First-principles data

We ran LDA on Cd-substituted perovskite CaTiO₃ (1 Cd on Ca sites per 8 formula units) (at zero stress, Pm phase, pseudocubic a ≤ b ≤ c, monodomain, 0 K, strain held fixed) (remark: the same calculation in r2SCAN+rVV10 missed its lab check; the perovskite cell's tilts and polarity may come from its cation order; the cell is polar, so this may be a frozen ferroelectric's response; r2SCAN+rVV10 overestimates undoped CaTiO3's permittivity) and found that its dielectric constant along a between fields of ±1 MV/cm is 122, its change in a-axis polarization from 0 to 1 MV/cm is 10.75 μC/cm2 and its volumetric energy density on charging to 1 MV cm⁻¹ along a is 5.01 J/cm³.
When O vacancy close to the Si(001)/HfSiO₄ interface (a-HfSiO₄ on the top Si(001) face, 0.8 Å into the HfSiO₄ from interface 1, site coordination 2 Si) is calculated with TASK (remark: one site in one model; a nearby site is lower; a lower state of another sort isn't counted; a lower structure may be missing; the same calculation in HSE06 missed its lab check), the effective correlation energy U (negative for negative-U behavior), charge state +1 is -0.78 eV.